Computed values

## Si2GeSn [Fmm2], (010) surface, 4.8 Å film, hydrogen-capped
PBEsol results
theoretical E$_g$: 0.9 eV

## La$_3$AgO$_6$(110) surface [#10], 6.4 Å slab
HSEsol results
theoretical E$_g$: 2.8 eV

## Hf$_3$S$_2$SeTe$_3$ [#157], 2D slab, 1-layer
HSE06+D3(BJ) results
theoretical E$_g$: 0.5 eV

## InSbSeTe$_2$ [#166]
HSE06+D3 results
theoretical E$_g$: 0.7 eV

## InAl5Te3Se3 [Cm]
M08-SO results
theoretical E$_g$: 4.2 eV

## Mg$_2$ScZn [#99]
r2SCAN-L results
theoretical E$_g$: 0.0 eV

## RuIn$_3$(100) surface [#62], 3.6 Å slab
HSE06 results
theoretical E$_g$: 0.0 eV

## Zn$_2$TeSe [#26]
PBEsol results
theoretical E$_g$: 1.0 eV
expt.: ZnSe0.5Te0.5 (alloy, F-43m): band gap 2.12 eV